Q: What does r²SCAN give for ordered Mg0.25Hg0.75S0.5Te0.5 (space group R3m) (+2% biaxial strain parallel to (0001)) (remark: without LO-TO splitting)?
A: The highest phonon wavenumber at q = 0 (without LO–TO splitting) is 268 cm^-1.

Task: estimate the GGA-PBEsol result for SrPbMgO2ICl (space group Cm) (remark: without LO-TO splitting).
Answer: highest phonon wavenumber at q = 0 (without LO–TO splitting) 595 cm^-1